Calculated properties

compound; system; theory; remark; result
MoF6 adsorbate on a tetragonal MoSi2(112) slab with Si termination and a pre-existing F adlayer of 9.7 atoms nm⁻²; 1.24 nm² surface supercell; optB88-vdW//rev-vdW-DF2; "the same calculation in rev-vdW-DF2 missed its lab check on clean surfaces; the surface itself rearranges; the layer rearranges into a higher form than its reference, and a lower one may exist; an adsorbed state may be short-lived; may include a further rebuilding of the surface"; adsorption energy (negative if bound) -1.12 eV
a-In–Ga–Zn–O with cation ratio In:Ga:Zn = 1:3:2; "In atom (with a share of the trapped electrons; neighbours O at 2.12, 2.18, 2.38 and 2.42 Å; nearest metal Ga at 2.64 Å; 2.2 Å from the defect) at an O vacancy holding one H (charge -1; as H on metal; the missing O was bonded to 1 In and 3 Ga; nearest metals Ga at 1.8 Å, Ga at 2.2 Å, In at 2.2 Å, Ga at 2.4 Å and Ga at 3.0 Å)"; LAK on r2SCAN geometries; "such values missed their lab check, which had only other elements; a learned potential made the glass; metals trap two of the electrons, and in HSE06 such forms are almost never as stable as charge +1; includes a lasting rearrangement of the glass"; "quadrupole coupling C_Q of ¹¹⁵In -319 MHz; field-gradient asymmetry η 0.66"
bare α-Al2O3 (0001) substrate; "C atom (bonded to 2 H, O and C; one of 4 alike) of intact adsorbed Si(OEt)4, surface concentration Γ = 0.73 nm⁻²"; r2SCAN on r2SCAN+rVV10 geometries; -; "Bader charge of C (ground state) 0.54 e; Bader charge of C (with the core hole, counting its charge) -0.58 e; adsorbate's gain of Bader electrons with the core hole (which overstates the charge transfer) 0.09; range of the initial-state C 1s shifts over the like atoms (highest less lowest) 0.45 eV"
the gas-phase dissociation ZrH(NHMe)3 → ZrH(NHMe)2 + NHMe; -; r2SCAN-D4//ωB97X-D3(BJ); not checked against measurements; bond dissociation energy at 0 K 3.87 eV
pristine Co(0001); "reaction [C5H14NSi]* + Hf(NMe2)4 → NMe2* + [C5H14NSi]Hf(NMe2)3* (Hf(NMe2)4 = tetrakis(dimethylamido)hafnium) at a full inhibitor layer of (dimethylamino)trimethylsilane (bound by SiMe3(NMe2) → SiC5H14N* + ½ H2; 2.0 per nm²), 1.47 nm² surface unit cell"; r2SCAN+rVV10; "not checked against measurements; a structure isn't fully relaxed; from a constrained structure, not a true saddle"; "transition-state energy (relative to the separated reactants) 1.44 eV; activation barrier (from the adsorbed state) 2.31 eV"
6-atom Pt nucleus on a W(110) substrate; before reaction with the surface; DFT-PBEsol; the same calculation in r2SCAN+rVV10 missed its lab check; energy of the heaped or upright form less the flat-lying form 2.37 eV
monoclinic Ga2O3; N_O center, charge 0, spin 1/2, on the O site with 3 Ga at a mean 1.87 Å, about Cs symmetry, nucleus: Ga with 6 O at 1.94 to 2.09 Å, 3.47 Å from the atom with the most spin; DD-PBE0 on HSE06 geometries; -; "quadrupole coupling eQVzz/h of ⁶⁹Ga 10.4 MHz; net spin on the atom (in its Voronoi cell) -0.001 electrons"
bare Si(100), with buckled dimers (p(2×2)); "C atom (in C6H18N3Sn; bonded to 3 H and N; one of 6 alike) of reacted Sn(NMe2)4 (split into C6H18N3Sn (on Si) and C2H6N (on Si)), coverage 0.85 per nm²"; PBEsol ΔSCF on r2SCAN+rVV10 geometries; "its lab check passed, but had no case like this; other products may be lower"; core-level C 1s binding energy (from the vacuum level of the adsorbate-free surface, calibrated to one measured line) 290.70 eV